Calculations on SrB$_2$Se$_6$ [Cmce, #64] with r²SCAN+rVV10 (remark: has imaginary modes) yield a lowest phonon frequency ω$_{min}$ (imaginary shown as negative) of -26 cm-1 and a highest lattice vibrational frequency of 687 cm-1.
Calculations on BaLa$_2$Fe$_2$O$_7$ [I4/mmm, #139] with r²SCAN+U (remark: has imaginary modes) yield a lowest phonon frequency ω$_{min}$ (imaginary shown as negative) of -67 cm-1, a highest lattice vibrational frequency of 692 cm-1 and a highest longitudinal-optic mode frequency at the Brillouin zone centre of 630 cm-1.
Calculations on Zn$_2$OF$_2$ [Ibam, #72] with r²SCAN (remark: has imaginary modes) yield a lowest phonon frequency ω$_{min}$ (imaginary shown as negative) of -43 cm-1 and a highest lattice vibrational frequency of 695 cm-1.
Calculations on sodium chromium uranium sulfide (Na2Cr2US6) [No. 12] with r²SCAN (remark: has imaginary modes) yield a lowest phonon frequency ω$_{min}$ (imaginary shown as negative) of -77 cm-1.
Calculations on YTi2TaO8 [C2/m] with r²SCAN (remark: has imaginary modes) yield a lowest phonon frequency ω$_{min}$ (imaginary shown as negative) of -83 cm-1 and a highest lattice vibrational frequency of 856 cm-1.
Calculations on NH$_4$NiGa$_2$(PO$_4$)$_3$·2H$_2$O [C2/c, #15] with r²SCAN+U (remark: has imaginary modes) yield a lowest phonon frequency ω$_{min}$ (imaginary shown as negative) of -122 cm-1, a highest lattice vibrational frequency of 3593 cm-1 and a highest longitudinal-optic mode frequency at the Brillouin zone centre of 3593 cm-1.
With r²SCAN, we obtain for TaNb$_3$(PO$_4$)$_6$ [R3, #146] (remark: has imaginary modes) a lowest phonon frequency ω$_{min}$ (imaginary shown as negative) of -101 cm-1.
Calculations on SrSn$_2$Se$_3$ [Immm, #71] with r²SCAN+rVV10 (remark: has imaginary modes) yield a lowest phonon frequency ω$_{min}$ (imaginary shown as negative) of -54 cm-1, a highest lattice vibrational frequency of 186 cm-1 and a highest longitudinal-optic mode frequency at the Brillouin zone centre of 186 cm-1.
With r²SCAN, we obtain for BaCa$_2$PtO$_5$ [Immm, #71] (remark: has imaginary modes) a lowest phonon frequency ω$_{min}$ (imaginary shown as negative) of -332 cm-1, a highest lattice vibrational frequency of 926 cm-1 and a highest longitudinal-optic mode frequency at the Brillouin zone centre of 818 cm-1.
Calculations on SbAsSe$_3$ [P2$_1$/m, #11] with r²SCAN+rVV10 (remark: has imaginary modes) yield a lowest phonon frequency ω$_{min}$ (imaginary shown as negative) of -45 cm-1, a highest lattice vibrational frequency of 257 cm-1 and a highest longitudinal-optic mode frequency at the Brillouin zone centre of 257 cm-1.
With r²SCAN+U, we obtain for Sr$_3$MnO$_5$ [I4/mcm, #140] (remark: has imaginary modes) a lowest phonon frequency ω$_{min}$ (imaginary shown as negative) of -128 cm-1, a highest lattice vibrational frequency of 831 cm-1 and a highest longitudinal-optic mode frequency at the Brillouin zone centre of 818 cm-1.
Calculations on Rb2WO2F4 [C2/m] with r²SCAN (remark: has imaginary modes) yield a lowest phonon frequency ω$_{min}$ (imaginary shown as negative) of -55 cm-1 and a highest lattice vibrational frequency of 885 cm-1.
Calculations on Ca2MgSbN [P4/mmm] with r²SCAN (remark: has imaginary modes) yield a lowest phonon frequency ω$_{min}$ (imaginary shown as negative) of -37 cm-1.
With r²SCAN+U, we obtain for YAgNiF$_6$ [P$\bar{3}$1c, #163] (remark: has imaginary modes) a lowest phonon frequency ω$_{min}$ (imaginary shown as negative) of -10 cm-1, a highest lattice vibrational frequency of 485 cm-1 and a highest longitudinal-optic mode frequency at the Brillouin zone centre of 485 cm-1.
With r²SCAN+rVV10, we obtain for Bi$_2$Ge$_3$Te$_6$ [R$\bar{3}$m, #166] (remark: has imaginary modes) a lowest phonon frequency ω$_{min}$ (imaginary shown as negative) of -72 cm-1 and a highest lattice vibrational frequency of 160 cm-1.
With r²SCAN, we obtain for HfNiAl [P$\bar{6}$2m, #189] (remark: has imaginary modes) a lowest phonon frequency ω$_{min}$ (imaginary shown as negative) of -36 cm-1 and a highest lattice vibrational frequency of 378 cm-1.